Simulation summary

an excess bromine atom in a-Ru$_{50}$Ta$_{50}$ (in one cell, at the highest saddle of the easiest endless path, with nearby atoms Ru 2.36, Ru 2.42, Ta 2.54, Ta 2.54, Ta 2.61, Ta 2.64 Å away) was studied in DFT-r2SCAN (remark: a learned potential made the glass), where its Br Bader charge equals -0.78 e, its approximate partial volume of Br equals 23.8 Å^3 and its max. displacement u$_{max}$ of the host atoms (reached by Ru) equals 1.65 angstrom.

an excess bromine atom in a-Ta$_{36}$Si$_{14}$N$_{50}$ (in one cell, at the most stable site, with nearby atoms Ta 2.63, Si 2.69, N 2.70, N 2.72, N 2.80, N 2.81, Ta 2.84, Ta 2.87, N 2.88, N 2.93, Ta 3.09 Å away) was studied in DFT-r2SCAN (remark: a learned potential made the glass), where its Br Bader charge equals -0.56 e, its approximate partial volume of Br equals 14.7 Å^3 and its max. displacement u$_{max}$ of the host atoms (reached by Ta) equals 0.80 angstrom.

Within r²SCAN on r²SCAN+rVV10 geometries, a Br atom (bonded to Ti, and to Ti of the surface; one of 4 alike) of intact adsorbed TiBr4 on clean TiN(100) (coverage 0.86 per nm²) is found to have an atoms-in-molecules (AIM) charge on Br in the ground state of -0.64 e, a final-state partial charge on Br from Bader analysis, including the charge of the core hole of -0.03 e and a number of electrons gained by the adsorbate on core-hole formation from Bader analysis, which overestimates the charge transfer of 0.64.

Within DFT-r2SCAN, a Br interstitial in hafnium nitride (Fm$\bar{3}$m) (most stable site, Br takes a site of N and pushes that atom out, Br next to 4 N and 6 Hf, host N displaced off the lattice sites) is found to have a Bader charge on Br of -0.81 e and a V$_{Bader}$(Br) of 17.1 Å^3.